{"compound": "thermal ALD, film: CoSi2, starting surface: CoSi2(111), Si-terminated, pulse sequence: Co2(CO)8, SiH2I2", "system": "doses: 10 Pa for 2 s then 100 Pa for 10 s, with 5 s purges", "method": "a mean-field microkinetic model on optB88-vdW//rev-vdW-DF2 (worse than guessing on published processes)", "remark": "this model missed its lab check; growth from the precursor alone may be false; the model has no sink for the precursor's carbon, so any that stays limits growth; unlimited, CVD-like growth from an endless supply of gas, off the film's composition, with solid C favoured", "net Co atom uptake per ALD cycle at 300 °C [atoms/nm²]": 0.90, "net Si atom uptake per ALD cycle at 300 °C [atoms/nm²]": 0.067, "net Co atom uptake per ALD cycle at 400 °C [atoms/nm²]": 61, "net Si atom uptake per ALD cycle at 400 °C [atoms/nm²]": 2.1}
{"compound": "thermal ALD cycle Co(CO)3(NO) / purge / HCHO / purge for Co on Co(0001)", "system": "doses: 10 Pa for 2 s then 100 Pa for 10 s, with 5 s purges", "method": "a mean-field microkinetic model on optB88-vdW//rev-vdW-DF2 (worse than guessing on published processes)", "remark": "this model missed its lab check; the model has no sink for the precursor's carbon, so any that stays limits growth; saturation is unsure, as dense layers rebuild the surface; unlimited, CVD-like growth from an endless supply of gas, with solid C favoured; the precursor alone deposits more if its residues can form a compound", "net Co atom uptake per ALD cycle at 400 °C [atoms/nm²]": 870}
{"compound": "thermal ALD of CoSi on Co/Si-terminated CoSi(100) from CoCp2, then SiH2I2", "system": "doses: 10 Pa for 2 s then 100 Pa for 10 s, with 5 s purges", "method": "a mean-field microkinetic model on optB88-vdW//rev-vdW-DF2 (worse than guessing on published processes)", "remark": "this model missed its lab check; growth from the precursor alone may be false; the model has no sink for the precursor's carbon, so any that stays limits growth; some by-products' volatility is assumed; self-limited growth, off the film's composition, with solid C favoured", "net Co atom uptake per ALD cycle at 400 °C [atoms/nm²]": 0.75, "net Si atom uptake per ALD cycle at 400 °C [atoms/nm²]": 1.5}